DFT-r2SCAN run on low-density amorphous InGaZnO4 (5.53 g/cm³), In atom (bonded to 5 O; 3.63 Å from the defect) at interstitial H (charge +1; as a hydroxyl; nearest metals Zn at 2.5 Å, In at 2.6 Å, In at 2.6 Å, In at 2.7 Å and Ga at 2.9 Å) (remark: such values missed their lab check, which had only other elements; a learned potential made the glass) finished: indium-115 quadrupolar coupling C_Q = -118 MHz, asymmetry parameter η of the electric field gradient tensor = 0.88